DFT results

Calculations on orthorhombic CaCuO2 [Cmcm] with rev-vdW-DF2 yield a net moment of 0.00 μB per atom.
Calculations on ferroelectric LiTaO3 [R3c] with r²SCAN (remark: with a line 98% as strong at 145 cm⁻¹) yield a strongest Raman line between 120 and 400 cm⁻¹ of 215 cm⁻¹.
With at 0 K, r2SCAN+rVV10, we obtain for orthorhombic K2TiS3 [Imm2] a largest clamped Pockels coefficient r of 12.25 pm/V, a clamped n³r in the best direction of 139.0 pm/V and a largest clamped n³r over the permittivity along the field of 9.26 pm/V.
Calculations on tetragonal Ba3Sc2O5Te [P4/mmm] with r²SCAN yield a mean electron mass of 0.61 electron masses.
With HSE06, we obtain for trigonal AuAsTe2 [P3m1] a net moment of 0.00 μB per atom.
With r2SCAN+D4, we obtain for rhombohedral YScBr6 [R3] a net moment of 0.00 μB per atom.
Calculations on KCl3·2H2O [P-1] (gap: HSE06) with the Bethe-Salpeter equation (on r2SCAN's bands, from HSE06's gap) yield a photon energy of the first bright exciton (counted from HSE06's gap) of 2.21 eV.
Calculations on rhombohedral AgInHfBr6 [R3] (gap: HSE06, wavelength: 589, thickness: 500) with r2SCAN with independent particles and HSE06's gap, where absorption reaches 1 per μm (remark: by direct transitions alone, 0.09 eV above the indirect gap) yield a photon energy at which absorption reaches 1 per μm of 2.98 eV.
Calculations on Rb2KYF6 [R-3] with r²SCAN yield a net moment of 0.00 μB per atom.
Calculations on NaP5 [P21/m] with r2SCAN+rVV10 yield a lowest optical vibration at Γ of -32 cm⁻¹ and a highest vibration at Γ, with the longitudinal shift of 513 cm⁻¹.
With r²SCAN, we obtain for orthorhombic CsHg2 [Imma] a share of sunlight that a flat surface absorbs of 62 %, a plasmonic quality −ε1/ε2 at 555 nm of 0.00, a reflectance at 555 nm of 21 %, a transmittance of daylight through a film 10 nm thick of 64 %, a contrast of the reflectance between polarisations at 555 nm of 13 points and a ratio of the second-greatest to the greatest of the three principal plasma energies of 0.91.
With r2SCAN+rVV10, we obtain for alpha-BiBr a hole mass in the heaviest direction of 2.59 mₑ, a holes' distance to the next band at their edge of 0.10 eV, an electrons' least distance to the next band, among the states near their edge of 0.01 eV, a holes' least distance to the next band, among the states near their edge of 0.03 eV and a mean mass of the heavier carrier of 0.62 mₑ.
Calculations on LiBiS2 [R-3m] with r²SCAN yield a density of 5.40 g/cm³, an energy above competing phases of -5 meV/atom and a cohesive energy of 3.29 eV/atom.
Calculations on cubic Li4MnRh6P6 [Im-3m] with r²SCAN yield an energy of formation of -0.74 eV per atom.
Calculations on A15 Nb3Pt with r²SCAN yield a spin polarisation of the current, negative for the minority spin of 0.0 %, a lowest plasma frequency of any direction of 2.67 eV, a highest plasma frequency of any direction of 2.67 eV, a resistivity times mean free path of 13.9 10⁻¹⁶ Ω m², a resistivity times mean free path, along the best axis of 13.9 10⁻¹⁶ Ω m² and a resistivity times mean free path, along the worst axis of 13.9 10⁻¹⁶ Ω m².
With r2SCAN+rVV10 with independent particles and HSE06's gap, we obtain for cubic K2TlAsS3 [P2_13] (gap: HSE06, wavelength: 589, thickness: 500) a spread of the onset of absorption between polarisations of 0.00 eV and an absorption coefficient at 589 nm of 0.00 per μm.